Calculated properties

Within MACE-MPA-0 (machine-learned potential), titanium orthosilicate (TiSiO₄) in F-43m, cubic is found to have a polycrystalline shear modulus in the Voigt-Reuss-Hill approximation of 26.73 GPa, a VRH Young's modulus of 73.94 GPa, an elastic constant C11 of 127.2 GPa, an elastic constant C12 of 94.16 GPa, an elastic constant C44 of 36.92 GPa and a Poisson's ratio from the Hill-averaged bulk and shear moduli of 0.383.

Within DFT (PBEsol), In₂AsSb in Pmn2₁, orthorhombic is found to have a polycrystalline shear modulus in the Voigt-Reuss-Hill approximation of 22.84 GPa, a VRH Young's modulus of 59.17 GPa, a Poisson's ratio from the Hill-averaged bulk and shear moduli of 0.295, a hardness (Vickers, empirical estimate) of 3.449 GPa, an isotropic aggregate V_P of 3.731 km s⁻¹ and a S-wave velocity of the polycrystalline material of 2.011 km s⁻¹.

Within TPSS, HfTeF₂ in P4/mmm, tetragonal is found to have a polycrystalline shear modulus in the Voigt-Reuss-Hill approximation of 39.82 GPa, a VRH Young's modulus of 103.1 GPa, an elastic constant C11 of 218.5 GPa, an elastic constant C12 of 9.91 GPa and an elastic constant C13 of 10.72 GPa.

Zn₂STe in R3m, rhombohedral was studied in MACE-MPA-0 (machine-learned potential), where its polycrystalline shear modulus in the Voigt-Reuss-Hill approximation equals 21.08 GPa, its VRH Young's modulus equals 55.27 GPa, its elastic constant C11 equals 82.03 GPa, its elastic constant C12 equals 33.11 GPa, its elastic constant C13 equals 26.79 GPa and its elastic constant C33 equals 101.9 GPa.

Within PET-OMat-S (machine-learned potential), Pt₆GeSi₂ in P-6, hexagonal is found to have a polycrystalline shear modulus in the Voigt-Reuss-Hill approximation of 39.14 GPa, a VRH Young's modulus of 110.0 GPa, an elastic constant C11 of 252.0 GPa, an elastic constant C12 of 206.7 GPa, an elastic constant C13 of 156.4 GPa and an elastic constant C33 of 217.0 GPa.

WZ aluminium arsenide was studied in PET-OMat-S (machine-learned potential), where its polycrystalline shear modulus in the Voigt-Reuss-Hill approximation equals 40.38 GPa, its VRH Young's modulus equals 100.9 GPa, its elastic constant C11 equals 126.3 GPa, its elastic constant C12 equals 45.24 GPa, its elastic constant C13 equals 30.14 GPa and its elastic constant C33 equals 139.3 GPa. Measurements on AlAs (F-43m) find a shear modulus of 42.4 GPa and a Young's modulus of 116 GPa.

Rb₂KVO₈ in I-42m, tetragonal was studied in MACE-MPA-0 (machine-learned potential), where its polycrystalline shear modulus in the Voigt-Reuss-Hill approximation equals 12.72 GPa, its VRH Young's modulus equals 33.87 GPa, its elastic constant C11 equals 63.69 GPa, its elastic constant C12 equals 24.02 GPa, its elastic constant C13 equals 22.61 GPa and its elastic constant C33 equals 41.70 GPa.

Within PET-OMAD-S (machine-learned potential), In5P2AsN2 in Cm is found to have a polycrystalline shear modulus in the Voigt-Reuss-Hill approximation of 34.52 GPa, a VRH Young's modulus of 90.54 GPa, a Poisson's ratio from the Hill-averaged bulk and shear moduli of 0.311, a hardness (Vickers, empirical estimate) of 5.213 GPa, an isotropic aggregate V_P of 4.684 km s⁻¹ and a S-wave velocity of the polycrystalline material of 2.452 km s⁻¹.

Within r2SCAN meta-GGA, cubic trilithium bismuthide is found to have a polycrystalline shear modulus in the Voigt-Reuss-Hill approximation of 23.47 GPa, a VRH Young's modulus of 55.69 GPa, an elastic constant C11 of 41.78 GPa, an elastic constant C12 of 23.53 GPa and an elastic constant C44 of 43.26 GPa.

Hg₂Ta₂O₇ in Fd-3m, cubic was studied in DFT (PBEsol), where its polycrystalline shear modulus in the Voigt-Reuss-Hill approximation equals 76.42 GPa, its VRH Young's modulus equals 199.2 GPa, its elastic constant C11 equals 260.2 GPa, its elastic constant C12 equals 122.8 GPa and its elastic constant C44 equals 82.03 GPa.

CdHg₂ZnTe₄ in Pmm2, orthorhombic was studied in DFT (PBE), where its polycrystalline shear modulus in the Voigt-Reuss-Hill approximation equals 14.49 GPa, its VRH Young's modulus equals 38.35 GPa, its Poisson's ratio from the Hill-averaged bulk and shear moduli equals 0.323, its isotropic aggregate V_P equals 2.920 km s⁻¹, its S-wave velocity of the polycrystalline material equals 1.492 km s⁻¹ and its elastic Debye temperature θ_D equals 152.5 K.

Within PET-OMat-S (machine-learned potential), Sc₃GaAl₂N₆ in P3m1, trigonal is found to have a polycrystalline shear modulus in the Voigt-Reuss-Hill approximation of 63.81 GPa, a VRH Young's modulus of 168.1 GPa, an elastic constant C11 of 250.0 GPa, an elastic constant C12 of 109.9 GPa, an elastic constant C13 of 114.1 GPa and an elastic constant C33 of 209.9 GPa.

Within MACE-MPA-0 (machine-learned potential), HfVO₄ in R-3m, rhombohedral is found to have a polycrystalline shear modulus in the Voigt-Reuss-Hill approximation of 89.27 GPa, a VRH Young's modulus of 240.3 GPa, an elastic constant C11 of 390.6 GPa, an elastic constant C12 of 188.5 GPa, an elastic constant C13 of 214.0 GPa and an elastic constant C33 of 330.4 GPa.

cadmium(II) telluride (CdTe) (keeping the HgTe lattice) was studied in PET-OMat-S (machine-learned potential), where its polycrystalline shear modulus in the Voigt-Reuss-Hill approximation equals 12.79 GPa, its VRH Young's modulus equals 33.73 GPa, its elastic constant C11 equals 41.31 GPa, its elastic constant C12 equals 25.97 GPa, its elastic constant C44 equals 18.01 GPa and its Poisson's ratio from the Hill-averaged bulk and shear moduli equals 0.319. When unstrained CdTe (F-43m) is measured, the shear modulus is 13.9 GPa (polycrystal), the Young's modulus is 38.4 GPa and the Poisson's ratio is 0.4. When unstrained CdTe (zinc blende, F-43m) is measured, the C12 is 37.4 GPa (298 K). When unstrained CdTe (zincblende, F-43m) is measured, the C11 is 53.51 GPa (298 K) and the C44 is 19.6 GPa (77 K).

Within Stillinger-Weber (force field), CdZnSSe in R3m, rhombohedral is found to have a polycrystalline shear modulus in the Voigt-Reuss-Hill approximation of 37.59 GPa, a VRH Young's modulus of 95.15 GPa, an elastic constant C11 of 119.7 GPa, an elastic constant C12 of 41.06 GPa, an elastic constant C13 of 39.81 GPa and an elastic constant C33 of 128.6 GPa.

MnFePdNi₉ in Amm2, orthorhombic was studied in PET-OMat-S (machine-learned potential), where its polycrystalline shear modulus in the Voigt-Reuss-Hill approximation equals 85.44 GPa, its VRH Young's modulus equals 221.7 GPa, its Poisson's ratio from the Hill-averaged bulk and shear moduli equals 0.297, its isotropic aggregate V_P equals 5.730 km s⁻¹, its S-wave velocity of the polycrystalline material equals 3.077 km s⁻¹ and its elastic Debye temperature θ_D equals 454.1 K.